PBEsol predicts that a substitutional Mg impurity at the In site (site 1 of 4) in monoclinic AlIn₄AsSb₄ (Cm) (1/12 substitution) has a computed E_LUMO − E_HOMO of 0.000 eV.
LDA predicts that a neutral Mo vacancy (site 4 of 4) in trigonal Mo₄SSe₇ (P3m1) (supercell size: 36 atoms) has a computed E_LUMO − E_HOMO of 0.000 eV.